First-principles data

Q: What does PBE give for RuCoSi₄ [No. 123] (P = 8 GPa)?
A: The density of states within about 0.2 eV of the Fermi energy is 0.394 states/eV per atom.

Task: estimate the PBE+rVV10L result for ordered Si₀.₅Ge₀.₂₅Sn₀.₂₅ [No. 156].
Answer: density of states within about 0.2 eV of the Fermi energy 0.199 states/eV per atom

Task: estimate the revPBE result for Co₂NiCu₂ [No. 160] (biaxially strained by -1.5% in the (0001) plane).
Answer: density of states within about 0.2 eV of the Fermi energy 0.722 states/eV per atom, spin polarization near the Fermi level -53.19 % and largest single-site spin moment (m_max) 1.667 μ_B

Task: estimate the r2SCAN result for HfWC2 [P4/mmm].
Answer: density of states within about 0.2 eV of the Fermi energy 0.340 states/eV per atom and average band velocity magnitude at EF 7.996 10⁵ m/s

Q: What does WC give for a nanosheet of Hf₂ZrTaSe₈ (εyy = +1%, other strain components zero, y in-plane and ⊥ shortest lattice vector)?
A: The density of states within about 0.2 eV of the Fermi energy is 0.312 states/eV per atom.

Q: What does PBE give for CuBiTe₂ [No. 160]?
A: The density of states within about 0.2 eV of the Fermi energy is 0.383 states/eV per atom and the average band velocity magnitude at EF is 4.139 10⁵ m/s.

Q: What does PBEsol give for B2 PdCu (P = 3 GPa) (remark: doubtful)?
A: The density of states within about 0.2 eV of the Fermi energy is 0.678 states/eV per atom.

Task: estimate the LDA result for rock-salt scandium arsenide.
Answer: density of states within about 0.2 eV of the Fermi energy 0.136 states/eV per atom